DFT results

| Crystal | Functional | Remark | Static dielectric constant |
|---|---|---|---|
| non-crystalline Sn0.62Ge0.3In0.08O1.96 | r2SCAN | a learned potential made the glass | 14.3 |
| amorphous Nb37La36Hf27 oxide | r2SCAN | a learned potential made the glass | 23.1 |
| non-crystalline Si0.5La0.4Ge0.1O1.8 | r2SCAN | a learned potential made the glass | 11.6 |
| non-crystalline Ge–Te–Se (30 at.% Ge, 20 at.% Te and 50 at.% Se) | r2SCAN | a learned potential made the glass | 10.9 |
| non-crystalline AlSiYOxNy (Al:Si:Y = 61:22:17, O:N = 50:50) | r2SCAN | a learned potential made the glass | 11.0 |
| amorphous N52B29Si19 at 3.108 g/cm³ | r2SCAN | a learned potential made the glass | 9.56 |
| non-crystalline Ti0.77Si0.23O2 | r2SCAN | a learned potential made the glass | 20.4 |
| non-crystalline SiYOxNy (Si:Y = 75:25, O:N = 60:40) | r2SCAN | a learned potential made the glass | 8.89 |
| non-crystalline Hf0.87Lu0.13O1.935 | r2SCAN | a learned potential made the glass | 18.4 |
| amorphous Ta41Ti34Hf25 oxide | r2SCAN | a learned potential made the glass | 21.1 |
| non-crystalline As0.05Te0.25Se0.7 | r2SCAN | a learned potential made the glass | 12.4 |
| non-crystalline Zn0.72W0.15Ge0.13O1.43 | r2SCAN | a learned potential made the glass | 13.0 |
| amorphous Zn80Al20 oxide | r2SCAN | a learned potential made the glass | 10.8 |
| (HfO2)0.571(Nb2O5)0.238(La2O3)0.122(SiO2)0.068 glass | r2SCAN | a learned potential made the glass | 19.9 |
| non-crystalline La0.5Sr0.32Zr0.18O1.43 | r2SCAN | a learned potential made the glass | 23.2 |
| non-crystalline BAlOxNy (B:Al = 52:48, O:N = 70:30) | r2SCAN | a learned potential made the glass | 6.77 |
| non-crystalline Si0.53Al0.19Y0.18Zr0.1O1.815 | r2SCAN | a learned potential made the glass | 8.46 |
| amorphous Hf68Lu32 oxynitride with 50% N | r2SCAN | a learned potential made the glass | 20.0 |
| non-crystalline La0.68Ta0.27Hf0.05O1.795 | r2SCAN | a learned potential made the glass | 25.0 |
| non-crystalline Zr0.6Nb0.31Hf0.09O2.155 | r2SCAN | a learned potential made the glass | 24.8 |
| non-crystalline Si0.17C0.28O0.1H0.45 (mass density 2.309 g cm⁻³) | r2SCAN | a learned potential made the glass | 5.97 |
| non-crystalline Ga0.29In0.29Sn0.29Zn0.13O1.58 | r2SCAN | a learned potential made the glass | 14.7 |
| non-crystalline SiBOxNy (Si:B = 80:20, O:N = 89:11) | r2SCAN | a learned potential made the glass | 3.94 |
| non-crystalline Si0.59B0.24Zr0.17O1.88 | r2SCAN | a learned potential made the glass | 5.70 |